Calculated properties

At the HSE06 on r2SCAN geometries level, an additional Fe atom in carbon-doped oxide (SiCOH) with one methyl per Si atom (charge -1, Fermi level at the gap centre, ⟨lowest-energy site⟩ averaged over the simulation cells) (remark: not checked against measurements; the glass is a bond-switching model) shows a solution energy with a gas-phase Fe atom as reference of 1.56 eV.

At the HSE06 on r2SCAN geometries level, a Zn atom (bonded to 4 O; 2.07 Å from the defect) at an O vacancy (charge +2; the missing O was bonded to 1 Ga and 2 Zn; nearest metals Zn at 2.1 Å, Ga at 2.1 Å, Zn at 2.9 Å, In at 2.9 Å and Ga at 3.1 Å) in amorphous InGaZnO4 (cooled at 3 K/ps) (remark: such values missed their lab check; a learned potential made the glass; includes a lasting rearrangement of the glass) shows a ⁶⁷Zn C_Q of 17.8 MHz.

According to DFT (r2SCAN), a vanadium dopant on a titanium site in tetragonal TiBaO3 (remark: the perfect host is probably unstable at 0 K) has a number of unpaired electrons in the +1 charge state of 0.0, a number of unpaired electrons in the 0 charge state of 1, a number of unpaired electrons in the -1 charge state of 2, a number of unpaired electrons in the -2 charge state of 3, a μ_V in the PAW sphere at defect charge state q = 0 of 0.92 μB and a μ_V in the PAW sphere at defect charge state q = -1 of 1.68 μB.

At the ωB97M-V/SMD//B3LYP-D4 with 12 explicit outer waters level, the conversion of [Te(HO2)(OH)3(H2O)] to [TeO(HO2)(OH)2]⁻ in water by H⁺ dissociation coupled with H2O elimination (ligand, in any protonation state: peroxide) (remark: this method missed its lab check; the method's mean absolute error on like measurements is 1.6 log units) shows a pK_a at 25 °C of 6.4 and a ΔG°_rxn(25 °C) of 36.8 kJ/mol.